Formula & Symmetry & System & Theory & E_vac − E_F [eV] & lab value \\
\hline
Fe2CoAs2P4 & P-1 & (001) surface, no spin & r2SCAN meta-GGA & 5.1 & - \\
YAl3Ge3 & R-3 & (11-23) surface & r2SCAN meta-GGA & 3.9 & - \\
ScPtAl(010) slab & Cmcm & - & r2SCAN+rVV10 & 2.4 & - \\
Ir2Pt6BeSi3(001) slab & P-4m2 & - & r2SCAN meta-GGA & 5.1 & - \\
Y3RuSe2(130) slab & Immm & - & r2SCAN meta-GGA & 3.1 & - \\
KCu2Te2(102) slab & I4/mmm & - & r2SCAN meta-GGA & 4.1 & - \\
Th4OsCSb2(10-11) slab & P-3m1 & - & r2SCAN meta-GGA & 4.0 & - \\
Sb4Te5 & P-3m1 & (0001) surface & r2SCAN+rVV10 & 4.5 & - \\
Zr9S(311) slab & Fddd & - & r2SCAN meta-GGA & 3.5 & - \\
α-TiO & C2/m & (101) surface & DFT (PBEsol) & 2.8 & TiO (phase not stated): work function 4.7 eV (photoemission spectroscopy) \\
TiWRe2(10-11) slab & R-3m & - & DFT (PBEsol) & 3.9 & - \\
Ru2Si(210) slab & Fm-3m & - & r2SCAN meta-GGA & 4.9 & - \\